First-principles data

Mg2Hg2SSe3 in P3m1, No. 156 | DFT-r2SCAN | direction-averaged hole mass m_h (harmonic mean): 0.219 m_e
Ba2SrLu4O9 in R3, No. 146 | DFT-r2SCAN | density ρ: 7.912 g cm⁻³ | mean NN distance: 2.253 Å | a-axis lattice constant: 5.951 Å | cell parameter along the c axis: 24.76 Å | mean Ba–neighbor distance (3 nearest neighbors): 2.700 Å | mean Sr–neighbor distance (3 nearest neighbors): 2.511 Å